First-principles data

We ran ωB97M-V without VV10//ωB97X-D3(BJ) on gaseous TiCl3(NEt2) (name: trichloro(diethylamido)titanium) and found that its μ_tot is 4.56 D.